Simulation summary

Q: What does PET-MAD-S 1.6+D3(BJ) (machine-learned potential) give for HgZn<sub>2</sub>SeTe<sub>2</sub> [Imm2]?
A: The bulk modulus B<sub>0</sub> is 50 GPa.

Q: What does DD-r²SCANH give for CaHSCl [P6<sub>3</sub>mc] (in the SrHSCl lattice)?
A: The calculated min. direct gap is 6.996 eV.

Task: estimate the HSE06 result for hcp In [P63/mmc] (remark: doubtful: it includes the strain energy of another functional's geometry).
Answer: energy per atom referenced to the I4/mmm structure 8.12 meV atom⁻¹

Q: What does PBEsol give for Hf2TaWC4 [I4/mmm]?
A: The DOS within ~0.2 eV of E<sub>F</sub> is 0.280 states/eV per atom, the G<sub>H</sub> is 218.5 GPa, the Hill Young's modulus E<sub>H</sub> is 529.8 GPa, the C11 is 674.9 GPa, the C12 is 130.2 GPa and the C13 is 114.3 GPa.

Task: estimate the r2SCAN result for Cd2 S1 Se2 Te1 Zn2 [Amm2, No. 38].
Answer: ΔE<sub>f</sub> -0.72 eV atom⁻¹

Task: estimate the HSE06 result for Sc3SiTe2 [Immm].
Answer: ΔE<sub>f</sub> -1.19 eV atom⁻¹

Q: What does MACE-MPA-0 (machine-learned potential) give for scandium telluride (Sc<sub>2</sub>Te) [P-3m1]?
A: The lowest q = 0 optical phonon frequency ν<sub>opt</sub> (minus sign if imaginary) is 113.3 1/cm.

Q: What does r2SCAN give for Cd<sub>2</sub>Sn<sub>2</sub>As<sub>2</sub>BiSb [C2] (at p = 0.5 GPa) (remark: doubtful: the gap is so narrow that the bands may be crossed or inverted)?
A: The calculated min. direct gap is 0.052 eV.

Task: estimate the HSEsol result for Ti<sub>2</sub>Pt<sub>2</sub>NiCuAl<sub>2</sub> [P-4m2] (uniaxial [001] strain of -3%, laterally clamped).
Answer: DOS within ~0.2 eV of E<sub>F</sub> 0.364 states/eV per atom, E(ε) − E(0) 8.844 meV atom⁻¹ and uniaxial stress (tension positive) -6.835 GPa

Task: estimate the PBEsol result for Sc3ZnN [Pm-3m].
Answer: G<sub>H</sub> 81.92 GPa, Hill Young's modulus E<sub>H</sub> 198.1 GPa, C11 221.1 GPa, C12 59.64 GPa, C44 82.73 GPa and Voigt-Reuss-Hill Poisson ratio ν<sub>VRH</sub> 0.209

Task: estimate the PET-OMAD-S+D3(BJ) (machine-learned potential) result for CsNa<sub>2</sub>SbSeS<sub>3</sub> [Cm].
Answer: V/N 27.1 Å^3/atom

Q: What does Stillinger-Weber (force field) give for CdHg₂TeSSe [P2₁]?
A: The bulk modulus B<sub>0</sub> is 52 GPa.

Task: estimate the r²SCAN+SOC result for intermetallic HfWGa [Imma].
Answer: V/N 17.3 Å^3/atom

Task: estimate the QSGW result for KTlS [P3m1].
Answer: calculated bandgap energy 3.02 eV

Q: What does r2SCAN give for RbKAu2SeS [Amm2] (+1% biaxial strain in the (001) plane)?
A: The V/N is 30.8 Å^3/atom.

Q: What does r2SCAN give for intermetallic Hf<sub>2</sub>Ru [P-3m1]?
A: The V/N is 18.4 Å^3/atom.

Task: estimate the PBEsol result for strontium lithium silicide (SrLiSi) [P6<sub>3</sub>/mmc].
Answer: calculated bandgap energy 0.00 eV

Task: estimate the r2SCAN result for GdVO4 [P4/nbm] (-1% uniaxial strain along [110]).
Answer: maximum local spin moment 6.942 Bohr magnetons, E(ε) − E(0) 0.550 meV atom⁻¹ and uniaxial stress (tension positive) -1.458 GPa

Task: estimate the r2SCAN result for intermetallic TaPdAl [I4mm].
Answer: resistivity ρ at 300 K 14.9 μΩ·cm

Task: estimate the SCAN+rVV10 result for Cs2ScCl5 [P4/mmm].
Answer: ΔE<sub>f</sub> -2.48 eV atom⁻¹

Task: estimate the PET-OMat-S (machine-learned potential) result for chalcopyrite cadmium germanium phosphide (ε<sub>biax</sub> = +1% in the (001) plane).
Answer: lowest q = 0 optical phonon frequency ν<sub>opt</sub> (minus sign if imaginary) 63.05 1/cm

Task: estimate the PBEsol result for lithium yttrium telluride (LiYTe<sub>2</sub>) [I4<sub>1</sub>/amd].
Answer: electron effective mass m* 0.30 m_0

Task: estimate the rVV10 result for S1 Sb2 Se1 Te1 [P2₁/m, No. 11].
Answer: V/N 29.9 Å^3/atom

Q: What does r²SCAN-L give for barium lutetium oxide (Ba<sub>2</sub>Lu<sub>2</sub>O<sub>5</sub>) [P4/mmm] (at p = 12 GPa)?
A: The calculated bandgap energy is 1.96 eV.

Q: What does r2SCAN give for Mg2SnZn2O5 [R3m]?
A: The ΔE<sub>f</sub> is -1.91 eV atom⁻¹.

Q: What does HSEsol give for AlB2-type titanium diboride (remark: without LO-TO splitting)?
A: The highest Γ-point phonon frequency is 931 1/cm.

Q: What does r2SCAN give for NiCo5 [P2/m]?
A: The V/N is 10.7 Å^3/atom.

Task: estimate the PBEsol result for CdZn<sub>4</sub>Se<sub>2</sub>Te<sub>3</sub> [R3m] (uniaxial strain ε = -1% along [1-100]).
Answer: lowest q = 0 optical phonon frequency ν<sub>opt</sub> (minus sign if imaginary) 24.63 1/cm

Task: estimate the PBEsol result for tantalum nickel silicide (TaNiSi<sub>4</sub>) [R-3m].
Answer: V/N 14.6 Å^3/atom

Task: estimate the PBEsol result for NiCuSn4 [P4/mmm].
Answer: DOS within ~0.4 eV of E<sub>F</sub> 0.413 states/eV per atom

Q: What does r²SCAN+D3(BJ) give for Ti<sub>6</sub>TeSe<sub>3</sub> [Amm2]?
A: The theoretical density is 5.623 g/cm^3, the average nearest-neighbor distance ⟨d<sub>NN</sub>⟩ is 2.611 angstrom, the cell parameter a is 4.780 angstrom, the b-axis length is 4.779 angstrom, the length of lattice vector c is 16.85 angstrom and the average distance from Te to its 5 nearest neighbors is 2.782 angstrom.

Task: estimate the MACE-MPA-0+D3(BJ) (machine-learned potential) result for K2Li2SnTe4 [Fmm2] (remark: without LO-TO splitting).
Answer: highest Γ-point phonon frequency 353 1/cm